First-principles data

According to r2SCAN+rVV10, Sr3AlBi3 (space group Cmce) has an energy above hull of 0.0 meV/atom, a cohesive energy of 3.37 eV/atom, a density of 6.07 g/cm³ and a formation energy with spin-orbit coupling of -0.882 eV/atom. According to r2SCAN+rVV10, monoclinic Mg₃K₂S₄ (space group P2/c, No. 13) has an energy above hull of 20 meV/atom, a cohesive energy of 3.76 eV/atom and a density of 2.08 g/cm³.